{"formula": "ScNbN2", "sg": "P-3m1", "xc": "r2SCAN meta-GGA", "volumetric mass density [g/cm3]": 6.270, "mean nearest-neighbour distance [Å]": 2.200, "unit-cell parameter a [Å]": 3.093, "cell parameter along the c axis [Å]": 21.21}
{"formula": "Ti7Ru", "sg": "I4/mmm", "xc": "r2SCAN meta-GGA", "volumetric mass density [g/cm3]": 5.516, "mean nearest-neighbour distance [Å]": 2.719, "unit-cell parameter a [Å]": 4.501, "cell parameter along the c axis [Å]": 12.96, "average first-shell bond length around the Ti site [Å]": 2.862}
{"formula": "Ti2Ni7", "sg": "Fmmm", "xc": "DFT (PBEsol)", "volumetric mass density [g/cm3]": 8.138, "mean nearest-neighbour distance [Å]": 2.328, "unit-cell parameter a [Å]": 4.423, "b-axis length [Å]": 8.077, "cell parameter along the c axis [Å]": 11.57, "average first-shell bond length around the Ni site [Å]": 2.518}
{"formula": "Cr4AlGa", "sg": "Cmmm", "xc": "r2SCAN meta-GGA", "volumetric mass density [g/cm3]": 6.891, "mean nearest-neighbour distance [Å]": 2.437, "unit-cell parameter a [Å]": 4.139, "b-axis length [Å]": 8.570, "cell parameter along the c axis [Å]": 4.140, "mean distance d_avg of the 9 nearest atoms from the Cr site [Å]": 2.504}
{"formula": "RuNi4Si5", "sg": "Cmmm", "xc": "DFT (PBEsol)", "volumetric mass density [g/cm3]": 6.975, "mean nearest-neighbour distance [Å]": 2.417, "unit-cell parameter a [Å]": 3.988, "b-axis length [Å]": 19.77, "cell parameter along the c axis [Å]": 2.876, "mean distance d_avg of the 14 nearest atoms from the Ni site [Å]": 2.608}
{"formula": "Mo3Au2", "sg": "I4/mmm", "xc": "r2SCAN meta-GGA", "volumetric mass density [g/cm3]": 13.79, "mean nearest-neighbour distance [Å]": 2.706, "unit-cell parameter a [Å]": 3.344, "cell parameter along the c axis [Å]": 14.69, "mean distance d_avg of the 14 nearest atoms from the Mo site [Å]": 2.938}
{"formula": "Na3VTe4", "sg": "I-43m", "xc": "HSE06 hybrid DFT", "volumetric mass density [g/cm3]": 4.228, "mean nearest-neighbour distance [Å]": 2.774, "unit-cell parameter a [Å]": 7.911, "mean distance d_avg of the 4 nearest atoms from the Na site [Å]": 3.237}
{"formula": "Ag5Al3", "sg": "P3m1", "xc": "DFT (PBEsol)", "volumetric mass density [g/cm3]": 7.862, "mean nearest-neighbour distance [Å]": 2.776, "unit-cell parameter a [Å]": 2.899, "cell parameter along the c axis [Å]": 18.00, "mean distance d_avg of the 12 nearest atoms from the Ag site [Å]": 2.863}
{"formula": "Nb8Te3", "sg": "R-3m", "xc": "r2SCAN+rVV10", "volumetric mass density [g/cm3]": 8.610, "mean nearest-neighbour distance [Å]": 2.819, "unit-cell parameter a [Å]": 3.292, "cell parameter along the c axis [Å]": 69.43, "average first-shell bond length around the Nb site [Å]": 2.815}
{"formula": "Y2FeO4", "sg": "I4/mmm", "xc": "DFT (PBEsol)", "volumetric mass density [g/cm3]": 6.103, "mean nearest-neighbour distance [Å]": 2.018, "unit-cell parameter a [Å]": 3.660, "cell parameter along the c axis [Å]": 12.09, "mean distance d_avg of the 9 nearest atoms from the Y site [Å]": 2.517}
{"formula": "Mn3Fe2Ni", "sg": "I4/mmm", "xc": "DFT (PBEsol)", "volumetric mass density [g/cm3]": 8.417, "mean nearest-neighbour distance [Å]": 2.421, "unit-cell parameter a [Å]": 3.972, "cell parameter along the c axis [Å]": 16.77, "mean distance d_avg of the 8 nearest atoms from the Mn site [Å]": 2.428}
{"formula": "CaTiCl6", "sg": "R-3", "xc": "DFT (PBEsol)", "volumetric mass density [g/cm3]": 2.548, "mean nearest-neighbour distance [Å]": 2.386, "unit-cell parameter a [Å]": 6.273, "cell parameter along the c axis [Å]": 17.25, "average first-shell bond length around the Cl site [Å]": 2.337}
{"formula": "Mn2CuPd6", "sg": "Fmmm", "xc": "DFT (PBEsol)", "volumetric mass density [g/cm3]": 10.71, "mean nearest-neighbour distance [Å]": 2.603, "unit-cell parameter a [Å]": 3.909, "b-axis length [Å]": 10.98, "cell parameter along the c axis [Å]": 11.73, "mean distance d_avg of the 12 nearest atoms from the Cu site [Å]": 2.658}
{"formula": "ZrTi3S8", "sg": "C2/m", "xc": "HSE06+D3", "volumetric mass density [g/cm3]": 3.248, "mean nearest-neighbour distance [Å]": 2.428}
{"formula": "NiAs-type TiSe", "sg": "P6_3/mmc", "experiment": "a = 3.56, c = 6.22 Å (NiAs type (B8))", "xc": "r2SCAN meta-GGA", "volumetric mass density [g/cm3]": 6.140, "mean nearest-neighbour distance [Å]": 2.600, "unit-cell parameter a [Å]": 3.427, "cell parameter along the c axis [Å]": 6.747, "mean distance d_avg of the 6 nearest atoms from the Se site [Å]": 2.600}
{"formula": "Ag7In", "sg": "Pmmm", "xc": "r2SCAN meta-GGA", "volumetric mass density [g/cm3]": 10.07, "mean nearest-neighbour distance [Å]": 2.896, "unit-cell parameter a [Å]": 3.024, "b-axis length [Å]": 5.874, "cell parameter along the c axis [Å]": 8.075, "mean distance d_avg of the 12 nearest atoms from the In site [Å]": 2.966}
{"formula": "W2Ru5Pt", "sg": "Amm2", "xc": "r2SCAN meta-GGA", "volumetric mass density [g/cm3]": 15.63, "mean nearest-neighbour distance [Å]": 2.682, "unit-cell parameter a [Å]": 4.357, "b-axis length [Å]": 5.506, "cell parameter along the c axis [Å]": 9.460, "mean distance d_avg of the 12 nearest atoms from the Pt site [Å]": 2.725}
{"formula": "VSeS", "sg": "R-3m", "xc": "r2SCAN+D3(BJ)", "remark": "doubtful: a missing or small moment may come from starting with too little spin, or none", "volumetric mass density [g/cm3]": 4.825, "mean nearest-neighbour distance [Å]": 2.403, "unit-cell parameter a [Å]": 3.246, "cell parameter along the c axis [Å]": 36.65, "mean distance d_avg of the 6 nearest atoms from the V site [Å]": 2.403}
{"formula": "HfZr3Co4Pd4In4", "sg": "P-43m", "xc": "r2SCAN meta-GGA", "volumetric mass density [g/cm3]": 9.673, "mean nearest-neighbour distance [Å]": 2.789, "unit-cell parameter a [Å]": 6.463, "mean distance d_avg of the 8 nearest atoms from the Pd site [Å]": 2.799}
{"formula": "Sb3Al2P3As2", "sg": "R3m", "xc": "r2SCAN meta-GGA", "volumetric mass density [g/cm3]": 3.874, "mean nearest-neighbour distance [Å]": 2.511, "unit-cell parameter a [Å]": 3.890, "cell parameter along the c axis [Å]": 64.94, "mean distance d_avg of the 4 nearest atoms from the Sb site [Å]": 2.887}
{"formula": "WCo4Ga3", "sg": "P4/mmm", "xc": "DFT (PBEsol)", "volumetric mass density [g/cm3]": 11.13, "mean nearest-neighbour distance [Å]": 2.470, "unit-cell parameter a [Å]": 2.743, "cell parameter along the c axis [Å]": 12.47, "mean distance d_avg of the 8 nearest atoms from the W site [Å]": 2.604}
{"formula": "Y4SiGeTe2", "sg": "Cmmm", "xc": "r2SCAN meta-GGA", "volumetric mass density [g/cm3]": 5.402, "mean nearest-neighbour distance [Å]": 2.998}
{"formula": "W2NbS6", "sg": "P-6m2", "xc": "r2SCAN+D3(BJ)", "volumetric mass density [g/cm3]": 6.353, "mean nearest-neighbour distance [Å]": 2.425, "unit-cell parameter a [Å]": 3.220, "cell parameter along the c axis [Å]": 19.01, "mean distance d_avg of the 6 nearest atoms from the Nb site [Å]": 2.446}
{"formula": "NbW3SSe7", "sg": "P3m1", "xc": "r2SCAN+D3(BJ)", "volumetric mass density [g/cm3]": 8.290, "mean nearest-neighbour distance [Å]": 2.526, "unit-cell parameter a [Å]": 3.319, "cell parameter along the c axis [Å]": 25.81, "mean distance d_avg of the 6 nearest atoms from the Nb site [Å]": 2.568}